crystal; space group; system; theory; remark; DOS within ~0.2 eV of EF [states/eV per atom]
Ag6Pt5; -; (100)-cut slab, about 9 Å thick ({211} on the underlying cubic axes); DFT (r2SCAN); -; 0.700
monoclinic ZnAgAu6Ba2(010) surface; C2/m, no. 12; 13.8 Å film; HSE12s; -; 0.281
Ir2ZnAl; Fm-3m; (110) surface, 12.7 Å film; r2SCAN+SOC; doubtful; 0.489
hexagonal RhHfAs(10-10) surface; P-62m, no. 189; 22.9 Å film; DFT-PBEsol; -; 0.479
rhombohedral Y2PTe(11-20) surface; R-3m, no. 166; 8.1 Å film; GAM; -; 0.525
tetragonal Al3Cu2Ni(110) surface; P4/mmm, no. 123; 10.4 Å film; DFT (r2SCAN); doubtful; 0.270
tetragonal AlPt5; P4/mmm, no. 123; -; WC; -; 1.137
tetragonal RhMnBaP2; I-4m2, no. 119; -; HISS; -; 0.357